Calculated properties

Formula  System  Functional  Remark  Result
(010) 180° domain wall in orthorhombic Pca21 HfO₂  with the tetragonal pattern reversed and the polar layers in register, which is locally Pbca, strained across the polar axis by -3% along a and 0% along b  DFT (r2SCAN)  not checked against measurements; a lower form on the path isn't counted  domain wall energy per unit area -52.4 mJ/m²; coherent wall-motion barrier per step with O passing through the cation plane 254.8 mJ/m²
(010) 180° domain wall in orthorhombic Pca21 Hf₀.₅Zr₀.₅O₂  with the tetragonal pattern reversed and the polar layers in register, which is locally Pbca, cations ordered in planes that alternate along c, at +2% biaxial strain across the polar axis  HSE06 on r2SCAN+rVV10 geometries  not checked against measurements  domain wall energy per unit area 47.2 mJ/m²; domain-wall migration barrier for a one-step shift of the whole wall, with O staying in its cation tetrahedron 455.1 mJ/m²